DFT results

The H-Mg pair (H_i–Mg_Zr) in baddeleyite (ZrO2) (charge 0, spin 1/2, about C1 symmetry, nucleus: Zr with 7 O at 2.05 to 2.31 Å, 2.12 Å from the atom with the most spin) was studied in r²SCAN on HSE06 geometries (remark: this charge is never the stable one; the isotropic part is numerically unsure by about 3 MHz; the isotropic part lacks core polarization; in a test radical the isotropic part was over 25% off the all-electron value), where its ⁹¹Zr Fermi contact term A_iso equals 9.61 MHz.
F on O's site next to Ta on Hf's site in HfZrO4 (Pc) (polar orthorhombic phase, Hf and Zr in alternate (001) planes, charge -1, spin 1/2, on the O site with 2 Hf and 2 Zr at a mean 2.19 Å, about C1 symmetry, nucleus: Zr with 6 O at 1.99 to 2.29 Å and 1 F at 2.33 Å, 3.88 Å from the atom with the most spin) was studied in HSE (remark: hardly checked against measurements for such a metal; this charge is never the stable one; the isotropic part is numerically unsure by about 3 MHz; the isotropic part lacks core polarization), where its ⁹¹Zr Fermi contact term A_iso equals -8.28 MHz.
Within DD-PBE0 on HSE06 geometries, Al on Si's site next to Al on Si's site in ZrSiO4 (I41/amd) (charge -1, spin 1/2, about Cs symmetry, nucleus: Zr with 8 O at 2.08 to 2.32 Å, 2.22 Å from the atom with the most spin) (remark: this charge is never the stable one; the isotropic part is numerically unsure by about 3 MHz; the isotropic part lacks core polarization) is found to have a ⁹¹Zr Fermi contact term A_iso of 8.87 MHz.